Computed values

Hf2Zr2CN3 in Imm2, (010) in-plane biaxial strain of +2%, no out-of-plane cell relaxation
functional: DFT (PBE)
computed band gap: 0.00 eV

rock-salt LiCl in Fm-3m
functional: GW (G₀W₀@PBE)
computed band gap: 8.94 eV
experiment: band gap = 9.4 eV (rock salt, mostly low-temperature values)